Calculated properties

r2SCAN+rVV10 predicts that monoclinic Br₃H₂Tl (space group C2/c, #15) has an electric field gradient V_zz at Tl of -6.54 ×10²¹ V/m², a η_Q(Tl) of 0.65, an electric field gradient V_zz at H of 0.92 ×10²¹ V/m², a η_Q(H) of 0.04, a H quadrupolar coupling constant C_Q (absolute value) of 0.064 MHz and a max. NQR freq. (H) of 0.048 MHz.
r2SCAN+rVV10 predicts that rhombohedral Dy₃PaRb₃S₈ (space group R3̄m, #166) has an electric field gradient V_zz at Rb of -6.02 ×10²¹ V/m², a η_Q(Rb) of 0.47, a Rb quadrupolar coupling constant C_Q (absolute value) of 19.4 MHz and a max. NQR freq. (Rb) of 10.1 MHz.